DFT results

compound; case; method; result
vapor-phase SiHCl insertion into a bond of SiH₃N(CH₃)₂ producing CH₃N(CH₃)SiH₂SiH₂Cl; -; ωB97X-D3(BJ); "ΔS_rxn at 298 K and 1 bar -163.2 J/(mol K); zero-point energy difference (products minus reactants) 10.1 kJ/mol"
gas-phase ligand exchange between Rh(hfac)(CO)₂ and Al(CH₃)₂Cl yielding RhCl(CO)₂ and Al(hfac)(CH₃)₂; hfac: hexafluoroacetylacetonate; ωB97X-D3(BJ); "ΔS_rxn at 298 K and 1 bar 4.7 J/(mol K); zero-point energy difference (products minus reactants) 0.0 kJ/mol"
protonolysis reaction InCl₃(g) + H₂O₂(g) → In(OOH)Cl₂(g) + HCl(g); -; ωB97X-D3(BJ); "ΔS_rxn at 298 K and 1 bar -1.8 J/(mol K); zero-point energy difference (products minus reactants) -10.8 kJ/mol"
the gas-phase abstraction AlH(CH3)2 + F → Al(CH3)2 + HF; -; ωB97X-D3(BJ); "ΔS_rxn at 298 K and 1 bar 9.0 J/(mol K); zero-point energy difference (products minus reactants) 5.3 kJ/mol"
protonolysis reaction Ta(CH₃O)(CH₃)₂Cl₂(g) + CH₃OH(g) → Ta(CH₃O)₂(CH₃)Cl₂(g) + CH₄(g); -; ωB97X-D3(BJ); "ΔS_rxn at 298 K and 1 bar -34.7 J/(mol K); zero-point energy difference (products minus reactants) 0.2 kJ/mol"
the gas-phase ligand exchange HfH3(CH3O) + AlH3 → HfH4 + AlH2(CH3O); -; ωB97X-D3(BJ); "ΔS_rxn at 298 K and 1 bar -0.8 J/(mol K); zero-point energy difference (products minus reactants) 1.4 kJ/mol"
the gas-phase abstraction Cu(acac)2 + H → Cu(CH3C(O)CHC(CH2)O)(acac) + H2; acac: acetylacetonate; ωB97X-D3(BJ); ΔS_rxn at 298 K and 1 bar 21.9 J/(mol K)
protolysis reaction TaBr₅(g) + (CH₃)₃CNH₂(g) → Ta((CH₃)₃CNH)Br₄(g) + HBr(g); -; ωB97X-D3(BJ); "ΔS_rxn at 298 K and 1 bar -15.8 J/(mol K); zero-point energy difference (products minus reactants) -13.4 kJ/mol"